Simulation summary

* a 5-atom Zn cluster on bare GaAs(110), lowest form found, unreacted with the surface: r²SCAN+rVV10 (remark: this method missed its lab check; may include a change of the surface itself; the flat form isn't level) dissociation energy for loss of one atom as an isolated adatom 0.14 eV
* 4-atom Mg cluster on clean beta-phase Si3N4(0001), lowest-energy isomer identified, without surface reaction: rev-vdW-DF2 (remark: the same calculation in r2SCAN+rVV10 missed its lab check; an atom lies within the surface; the intact adatom is only metastable; the surface is metastable, as it has a lower form) dissociation energy for loss of one atom as an isolated adatom 0.20 eV